Computed values

- gamma′-Ni3Ga: PBEsol density of states within about 0.2 eV of the Fermi level 0.966 states/eV per atom, mean Fermi velocity 2.283 10⁵ m/s, spin polarisation near the Fermi level -36.31 %, largest spin moment on one atom 0.250 μB
- NbS2, sheet: PBE (remark: without LO-TO splitting) top optical phonon 392 cm-1